| Crystal | Symmetry | Functional | Valence-band separation E_v1 − E_v2 [eV] |
|---|---|---|---|
| Na8P2S | C2/m, #12 | r2SCAN | 0.11 |
| RbTlCaCl6 | P312 | r²SCAN+rVV10 | 0.00 |
| CaMg14ZnO16 | P4/mmm, #123 | r2SCAN | 0.33 |
| SrGeP2 | C2/c, #15 | r2SCAN | 0.00 |
| BrF3 | Cmc21, #36 | r²SCAN+rVV10 | 0.79 |
| β-AgI | P63mc | r²SCAN+rVV10 | 0.00 |
| CsRbNaBi | P63mc, #186 | r²SCAN+rVV10 | 0.00 |
| BaCaTe2 | R3m, #160 | r²SCAN+rVV10 | 0.24 |
| Li4Sr3Si2N6 | C2/m, #12 | r2SCAN | 0.19 |
| RbBaCuCl4 | P21/m, #11 | r²SCAN+rVV10 | 0.00 |
| SrHgRe2O8 | C2/m, #12 | r²SCAN+rVV10 | 1.77 |
| NaSrYBr6 | P-31c, #163 | r²SCAN+rVV10 | 0.04 |